DFT results

crystal & space group & theory & result \\
\hline
MgGaAlSe₂STe & P1 & SG4 & calculated smallest direct gap 1.951 eV \\
ZrNbRu₂Co₂ & Imm2 & OFR2 & calculated band gap 0.00 eV \\